We ran r2SCAN+rVV10 on dichlorobis(cyclopentadienyl)hafnium adsorbed on a full inhibitor layer of acetic acid (bound by AcOH + NH2* → C2H3O2* + NH3; 4.3 per nm²) on amorphous Si3N4 with 4.3 NH2 and 4.3 NH per nm² (1.16 nm² cell) (remark: not checked against measurements; one patch of a glass that a learned potential made; the slab has a lower form) and found that its molecular adsorption energy (negative if bound) is -0.92 eV.
When Ca-doped polar orthorhombic ZrO<sub>2</sub> (Pca2₁) with Ca on 3.12% of cation sites and charge-compensating vacancies on 1.56% of O sites ((001) layer biaxially strained by -2%, one Zr<sub>31</sub>CaO<sub>63</sub> quasirandom cell, no configurational averaging) is calculated with r2SCAN (remark: not checked against measurements), the unit-cell parameter a is 5.182 Å, the b-axis lattice constant is 4.974 Å and the lattice constant c is 5.185 Å.